First-principles data

Crystal, Space group, Case, Theory, Remark, Result
orthorhombic ZrTa₂C, Cmmm, ε_biax = +1% in the (001) plane, r2SCAN, without LO-TO splitting, maximum zone-center phonon frequency (no LO-TO splitting) 734 cm⁻¹
hexagonal TiPdGe, P6̄2m, -, HSE06, -, "near-Fermi-level density of states (DOS, window half-width ≈ 0.4 eV) 0.346 states/eV per atom"